DFT results

| Formula | Case | Functional | Remark | Result |
|---|---|---|---|---|
| Si dangling bond bonded to two C atoms and one N atom near the interface between nitrided SiO2 and 4H-SiC(11-20) | 0.6 Å into the 4H-SiC from interface 1, total charge 0, reaction: Si• + H2O → Si-OH + H | r²SCAN+rVV10 | one path at one site in one model; an end point may not be fully relaxed; not checked against measurements | initial-state energy on the reaction path, measured from the bare neutral dangling bond and isolated H2O -0.20 eV |
| dangling bond of N3≡Ga• type near the SiO2 interface with both polar faces of GaN | 0.7 Å into the GaN from interface 1, the Ga face, (0001), of GaN against SiO2, total charge 0, reaction: Ga• + H2O → Ga-OH + H | r²SCAN | one path at one site in one model; the released atom ends up bonded, not free; may include a change elsewhere in the stack; not checked against measurements | initial-state energy on the reaction path, measured from the bare neutral dangling bond and isolated H2O -1.43 eV; TS energy referenced to the separated reactants, neutral dangling bond and gas-phase H2O 0.14 eV |
| DB_Si (Ge2O back-bond configuration) near the Si0.75Ge0.25(001)/SiO2/HfO2 interface (Si0.75Ge0.25 at the in-plane lattice constant of Si) | 0.4 Å into the Si0.75Ge0.25 from interface 4, the lower (001) face of Si0.75Ge0.25 against SiO2, total charge 0, reaction: Si• + H2O → Si-OH + H | LC-ωPBE | one path at one site in one model; the molecule starts bonded to another atom; the released atom ends up bonded, not free; not checked against measurements | initial-state energy on the reaction path, measured from the bare neutral dangling bond and isolated H2O -1.21 eV |
| unsaturated Ga bond with As_2O back-bonds near the interface of Al2O3 on cation-terminated In0.5Ga0.5As(001) | 0.5 Å into the In0.5Ga0.5As from interface 1, the upper cation-terminated (001) face of In0.5Ga0.5As against Al2O3, total charge 0, reaction: Ga• + H2O → Ga-OH + H | RPBE | one path at one site in one model; the released atom ends up bonded, not free; the reactants have a lower arrangement; not checked against measurements | initial-state energy on the reaction path, measured from the bare neutral dangling bond and isolated H2O 0.17 eV |
| dangling bond of N3≡Si• type near the Si3N4 interface with both polar faces of Al0.25Ga0.75N | 1.0 Å into the amorphous Si3N4 from interface 2, the N face, (000-1), of Al0.25Ga0.75N against Si3N4, total charge 0, reaction: Si• + H2O → Si-OH + H | RPBE | one path at one site in one model; the released atom ends up bonded, not free; not checked against measurements | initial-state energy on the reaction path, measured from the bare neutral dangling bond and isolated H2O 0.54 eV; TS energy referenced to the separated reactants, neutral dangling bond and gas-phase H2O 1.62 eV; final-state energy relative to the isolated neutral dangling bond and gas-phase H2O 0.86 eV |
| threefold-coordinated Si atom (Si_3≡Si•) near the interface of HfO2/SiO2 on Si(001) | 0.6 Å into the Si from interface 4, the lower (001) face of Si against SiO2, total charge 0, reaction: Si• + H2O → Si-OH + H | RPBE | one path at one site in one model; the released atom ends up bonded, not free; not checked against measurements | initial-state energy on the reaction path, measured from the bare neutral dangling bond and isolated H2O 0.56 eV; TS energy referenced to the separated reactants, neutral dangling bond and gas-phase H2O 1.64 eV; final-state energy relative to the isolated neutral dangling bond and gas-phase H2O 0.93 eV |
| dangling bond of N3≡Si• type near the Si3N4 interface with both polar faces of GaN | 1.0 Å into the amorphous Si3N4 from interface 2, the N face, (000-1), of GaN against Si3N4, total charge 0, reaction: Si• + H2O → Si-OH + H | LC-ωPBE | one path at one site in one model; the released atom ends up bonded, not free; not checked against measurements | initial-state energy on the reaction path, measured from the bare neutral dangling bond and isolated H2O 0.63 eV; TS energy referenced to the separated reactants, neutral dangling bond and gas-phase H2O 1.27 eV |
| near-interface Si dangling bond with three O back-bonds at SiO2/Si-strained Si0.5Ge0.5(001) | 3.6 Å into the amorphous SiO2 from interface 2, total charge 0, reaction: Si• + H2O → Si-OH + H | HSE06 | one path at one site in one model; an end point may not be fully relaxed; the path dips below its start; not checked against measurements | initial-state energy on the reaction path, measured from the bare neutral dangling bond and isolated H2O -0.19 eV |